{"compound": "TaWS₃Se", "space_group": "P3m1, #156", "method": "TPSS", "remark": "doubtful: it includes the strain energy of another functional's geometry", "formation energy [eV/atom]": -0.8}